Computed values

crystal & symmetry & case & method & result \\
\hline
cubic MnRhCoGa intermetallic & F-43m, #216 & (1 1 0) slab, 8.2 Å thick layer & r²SCAN & density of states within about 0.2 eV of the Fermi level 0.639 states/eV per atom; spin polarisation near the Fermi level -30.54 %; largest spin moment on one atom 3.953 μB \\
Y2IrRh3Ge4 & P-4m2 & neutral Y vacancy, 30-atom cell & HSE & density of states within about 0.4 eV of the Fermi level 0.317 states/eV per atom \\
MgTaPt2 & P4/mmm & (110) surface, 8.1 Å film & GGA-PBEsol & surface energy 2.2 J/m2 \\
triclinic CaMg11Pd intermetallic & P-1, #2 & neutral V_{Mg} defect (next to 2 Ca, 9 Mg and 1 Pd), relative to the pure elements, supercell of 26 atoms & GGA-PBEsol & formation energy 0.8 eV \\
trigonal TaHf2S4Se2 & P-3m1, #164 & As_{S} defect (site 2 of 2), sublattice concentration 1/16 & vdW-DF-C09 & density of states within about 0.4 eV of the Fermi level 0.283 states/eV per atom \\
orthorhombic Hf2ZrNi intermetallic & Pnma, #62 & (1 0 0) slab, 8.8 Å thick layer & GGA-PBEsol & density of states within about 0.2 eV of the Fermi level 1.062 states/eV per atom \\
tetragonal Ti4Al5 intermetallic & I4/mmm, #139 & neutral He_{i} defect, Al-rich limit, 27-atom supercell & GGA-PBEsol & formation energy 2.3 eV \\
rhombohedral CdPb4S3Se2 (11-20) & R3m, #160 & 4.2 Å thick layer & EV93 & ionization energy 4.5 eV \\